Calculated properties

| crystal | symmetry | method | ΔE_f [eV atom⁻¹] | measured |
|---|---|---|---|---|
| ferroelectric lithium niobate | - | PBE | -2.62 | formation enthalpy -2.774 eV/atom |
| Ge₂CO₆ | C2 | LDA | -1.66 | - |
| TaMoN | P4/nmm | PBE | -0.92 | - |
| alpha-germanium nitride | - | PBEsol | -0.20 | Ge3N4 (phase not stated): formation enthalpy -65.3 kJ/mol, or -0.0967 eV/atom (298 K) |